Simulation summary

Calculations on monoclinic MgCdZnTeSe₂ in Pm with DFT (LDA) (remark: doubtful: it includes the strain energy of another functional's geometry) yield a ΔHf of -0.67 eV/atom.
Calculations on tetragonal Nb₄N₅ in I4/m ((001) in-plane biaxial strain of +0.8%) with DFT-r2SCAN yield a density of electronic states g(E) within roughly 0.2 eV on either side of the Fermi level of 0.218 states/eV per atom, a strain energy per atom of 2.636 meV per atom and a direction-averaged in-plane stress σip (positive for tension) of 4.495 GPa.
Calculations on trigonal Ru₇Al₂ in P3̄m1 with OFR2 yield a total magnetic moment per atom of 0.21 μ_B/atom.
With DFT-r2SCAN, we obtain for trigonal Zr₃GeSn₂ in P3m1 a ρ_calc of 6.300 g/cm³, an average nearest-neighbor distance of 2.787 Å, a unit-cell edge length a of 3.870 Å, a unit cell dimension c of 11.86 Å and a mean Zr-site bond distance (CN = 4) of 2.824 Å.